Task: estimate the r2SCAN result for Ca2Rh3PdAs4 (P-4m2).
Answer: Ca 3d contribution to N(E_F) in states per eV per Ca atom 0.31, Rh 4d contribution to N(E_F) in states per eV per Rh atom 0.80, Pd 4d contribution to N(E_F) in states per eV per Pd atom 0.45, As 4s contribution to N(E_F) in states per eV per As atom 0.069 and As 4p contribution to N(E_F) in states per eV per As atom 0.42

Task: estimate the r2SCAN result for Ca3AuSn3Ge2 (P-62m).
Answer: Ca 3d contribution to N(E_F) in states per eV per Ca atom 0.25, Au 5d contribution to N(E_F) in states per eV per Au atom 0.14, Sn 5s contribution to N(E_F) in states per eV per Sn atom 0.10, Sn 5p contribution to N(E_F) in states per eV per Sn atom 0.40, Ge 4s contribution to N(E_F) in states per eV per Ge atom 0.078 and Ge 4p contribution to N(E_F) in states per eV per Ge atom 0.29

Q: What does r2SCAN give for tetragonal SrLa2Pd2 (P4/mbm, No. 127)?
A: The Sr 4d contribution to N(E_F) in states per eV per Sr atom is 0.74, the La 5d contribution to N(E_F) in states per eV per La atom is 1.08, the La 4f contribution to N(E_F) in states per eV per La atom is 0.12 and the Pd 4d contribution to N(E_F) in states per eV per Pd atom is 0.10.

Q: What does r2SCAN give for orthorhombic Ag2Al (Pnma, No. 62)?
A: The Ag 4d contribution to N(E_F) in states per eV per Ag atom is 0.047 and the Al 3p contribution to N(E_F) in states per eV per Al atom is 0.40.

Task: estimate the r2SCAN result for monoclinic EuAu2(SO4)4 (C2/m, No. 12).
Answer: Eu 5d contribution to N(E_F) in states per eV per Eu atom 0.019, Eu 4f contribution to N(E_F) in states per eV per Eu atom 3.55, Au 5d contribution to N(E_F) in states per eV per Au atom 0.70, S 3p contribution to N(E_F) in states per eV per S atom 0.014 and O 2p contribution to N(E_F) in states per eV per O atom 0.11

Task: estimate the r2SCAN+rVV10 result for monoclinic Ag5PdTe6 (C2/m, No. 12).
Answer: Ag 4d contribution to N(E_F) in states per eV per Ag atom 0.14, Pd 4d contribution to N(E_F) in states per eV per Pd atom 0.29, Te 5s contribution to N(E_F) in states per eV per Te atom 0.014 and Te 5p contribution to N(E_F) in states per eV per Te atom 0.74

Task: estimate the r2SCAN result for cubic YScRu2 (Fm-3m, No. 225).
Answer: Y 4d contribution to N(E_F) in states per eV per Y atom 0.41, Sc 3d contribution to N(E_F) in states per eV per Sc atom 0.35 and Ru 4d contribution to N(E_F) in states per eV per Ru atom 0.66

Task: estimate the r2SCAN result for cubic YAgZn4 (F-43m, No. 216).
Answer: Y 4d contribution to N(E_F) in states per eV per Y atom 1.26, Ag 4d contribution to N(E_F) in states per eV per Ag atom 0.11 and Zn 3d contribution to N(E_F) in states per eV per Zn atom 0.012

Task: estimate the r2SCAN result for cubic TiVRuAl (F-43m, No. 216).
Answer: Ti 3d contribution to N(E_F) in states per eV per Ti atom 0.68, V 3d contribution to N(E_F) in states per eV per V atom 1.08, Ru 4d contribution to N(E_F) in states per eV per Ru atom 0.67 and Al 3p contribution to N(E_F) in states per eV per Al atom 0.40

Task: estimate the r2SCAN result for tetragonal Cu4Au3Al4 (I4/mmm, No. 139).
Answer: Cu 3d contribution to N(E_F) in states per eV per Cu atom 0.052, Au 5d contribution to N(E_F) in states per eV per Au atom 0.053 and Al 3p contribution to N(E_F) in states per eV per Al atom 0.22

Task: estimate the r2SCAN result for Sc4GaS3 (I4/mmm).
Answer: Sc 3d contribution to N(E_F) in states per eV per Sc atom 0.39, Ga 4s contribution to N(E_F) in states per eV per Ga atom 0.002, Ga 4p contribution to N(E_F) in states per eV per Ga atom 0.17 and S 3p contribution to N(E_F) in states per eV per S atom 0.040

Task: estimate the r2SCAN result for tetragonal ScNiSb2 (P4/nmm, No. 129).
Answer: Sc 3d contribution to N(E_F) in states per eV per Sc atom 0.70, Ni 3d contribution to N(E_F) in states per eV per Ni atom 0.73, Sb 5s contribution to N(E_F) in states per eV per Sb atom 0.032 and Sb 5p contribution to N(E_F) in states per eV per Sb atom 0.37

Task: estimate the r2SCAN result for Sr2AlSn (P21/m).
Answer: Sr 4d contribution to N(E_F) in states per eV per Sr atom 0.42, Al 3p contribution to N(E_F) in states per eV per Al atom 0.70, Sn 5s contribution to N(E_F) in states per eV per Sn atom 0.005 and Sn 5p contribution to N(E_F) in states per eV per Sn atom 0.27

Task: estimate the r2SCAN result for orthorhombic Sc7Cu2Se2 (Imm2, No. 44).
Answer: Sc 3d contribution to N(E_F) in states per eV per Sc atom 0.92, Cu 3d contribution to N(E_F) in states per eV per Cu atom 0.10 and Se 4p contribution to N(E_F) in states per eV per Se atom 0.032

Task: estimate the r2SCAN result for orthorhombic RhPtZn6 (Fmmm, No. 69).
Answer: Rh 4d contribution to N(E_F) in states per eV per Rh atom 0.51, Pt 5d contribution to N(E_F) in states per eV per Pt atom 0.20 and Zn 3d contribution to N(E_F) in states per eV per Zn atom 0.009

Q: What does r2SCAN give for ScIr3Al2 (P4/mmm)?
A: The Sc 3d contribution to N(E_F) in states per eV per Sc atom is 0.38, the Ir 5d contribution to N(E_F) in states per eV per Ir atom is 0.32 and the Al 3p contribution to N(E_F) in states per eV per Al atom is 0.10.

Q: What does r2SCAN give for beta-YbPdSn?
A: The Yb 5d contribution to N(E_F) in states per eV per Yb atom is 0.41, the Yb 4f contribution to N(E_F) in states per eV per Yb atom is 1.38, the Pd 4d contribution to N(E_F) in states per eV per Pd atom is 0.21, the Sn 5s contribution to N(E_F) in states per eV per Sn atom is 0.035 and the Sn 5p contribution to N(E_F) in states per eV per Sn atom is 0.58.

Q: What does r2SCAN give for monoclinic Zr5TiCo6 (C2/m, No. 12)?
A: The Zr 4d contribution to N(E_F) in states per eV per Zr atom is 0.45, the Ti 3d contribution to N(E_F) in states per eV per Ti atom is 0.40 and the Co 3d contribution to N(E_F) in states per eV per Co atom is 0.31.

Q: What does r2SCAN give for trigonal Mg2Pt3Al (P-3m1, No. 164)?
A: The Pt 5d contribution to N(E_F) in states per eV per Pt atom is 0.34 and the Al 3p contribution to N(E_F) in states per eV per Al atom is 0.39.

Q: What does r2SCAN give for tetragonal Nb5Ir4Zn (P4/mmm, No. 123)?
A: The Nb 4d contribution to N(E_F) in states per eV per Nb atom is 1.00, the Ir 5d contribution to N(E_F) in states per eV per Ir atom is 0.43 and the Zn 3d contribution to N(E_F) in states per eV per Zn atom is 0.021.

Q: What does r2SCAN give for orthorhombic PrCrB4 (Pbam, No. 55)?
A: The Pr 5d contribution to N(E_F) in states per eV per Pr atom is 0.12, the Cr 3d contribution to N(E_F) in states per eV per Cr atom is 0.14 and the B 2p contribution to N(E_F) in states per eV per B atom is 0.018.

Task: estimate the r2SCAN result for hexagonal Mg3Pd2Ag3 (P-62m, No. 189).
Answer: Pd 4d contribution to N(E_F) in states per eV per Pd atom 0.12 and Ag 4d contribution to N(E_F) in states per eV per Ag atom 0.034

Task: estimate the r2SCAN result for orthorhombic CaNiSn3 (Cmmm, No. 65).
Answer: Ca 3d contribution to N(E_F) in states per eV per Ca atom 0.28, Ni 3d contribution to N(E_F) in states per eV per Ni atom 0.37, Sn 5s contribution to N(E_F) in states per eV per Sn atom 0.028 and Sn 5p contribution to N(E_F) in states per eV per Sn atom 0.26

Task: estimate the r2SCAN result for cubic ZrTiNi4 (F-43m, No. 216).
Answer: Zr 4d contribution to N(E_F) in states per eV per Zr atom 0.95, Ti 3d contribution to N(E_F) in states per eV per Ti atom 1.73 and Ni 3d contribution to N(E_F) in states per eV per Ni atom 0.69

Q: What does r2SCAN give for Zr3NbZn2 (Cmmm)?
A: The Zr 4d contribution to N(E_F) in states per eV per Zr atom is 1.07, the Nb 4d contribution to N(E_F) in states per eV per Nb atom is 1.56 and the Zn 3d contribution to N(E_F) in states per eV per Zn atom is 0.019.

Task: estimate the r2SCAN result for stage-1 LiC6.
Answer: C 2p contribution to N(E_F) in states per eV per C atom 0.17

Task: estimate the r2SCAN result for MgAg2Ga3 (Cmmm).
Answer: Ag 4d contribution to N(E_F) in states per eV per Ag atom 0.071, Ga 4s contribution to N(E_F) in states per eV per Ga atom 0.14 and Ga 4p contribution to N(E_F) in states per eV per Ga atom 0.34

Q: What does r2SCAN give for tetragonal Nb9Co4Ge (I4/mcm, No. 140)?
A: The Nb 4d contribution to N(E_F) in states per eV per Nb atom is 0.68, the Co 3d contribution to N(E_F) in states per eV per Co atom is 0.77, the Ge 4s contribution to N(E_F) in states per eV per Ge atom is 0.012 and the Ge 4p contribution to N(E_F) in states per eV per Ge atom is 0.12.

Q: What does r2SCAN give for Ba2Ga3Al4Si (P-4m2)?
A: The Ba 5d contribution to N(E_F) in states per eV per Ba atom is 0.19, the Ga 4s contribution to N(E_F) in states per eV per Ga atom is 0.030, the Ga 4p contribution to N(E_F) in states per eV per Ga atom is 0.22, the Al 3p contribution to N(E_F) in states per eV per Al atom is 0.14 and the Si 3p contribution to N(E_F) in states per eV per Si atom is 0.23.

Task: estimate the r2SCAN result for Ca3Ga2Si3 (Cmcm).
Answer: Ca 3d contribution to N(E_F) in states per eV per Ca atom 0.42, Ga 4s contribution to N(E_F) in states per eV per Ga atom 0.052, Ga 4p contribution to N(E_F) in states per eV per Ga atom 0.33 and Si 3p contribution to N(E_F) in states per eV per Si atom 0.33

Q: What does r2SCAN give for tetragonal TiNb2Au (P4/mmm, No. 123)?
A: The Ti 3d contribution to N(E_F) in states per eV per Ti atom is 1.22, the Nb 4d contribution to N(E_F) in states per eV per Nb atom is 1.05 and the Au 5d contribution to N(E_F) in states per eV per Au atom is 0.22.

Task: estimate the r2SCAN result for orthorhombic Hf4Zn3Ga (Pmmm, No. 47).
Answer: Hf 5d contribution to N(E_F) in states per eV per Hf atom 0.85, Zn 3d contribution to N(E_F) in states per eV per Zn atom 0.011, Ga 4s contribution to N(E_F) in states per eV per Ga atom 0.008 and Ga 4p contribution to N(E_F) in states per eV per Ga atom 0.18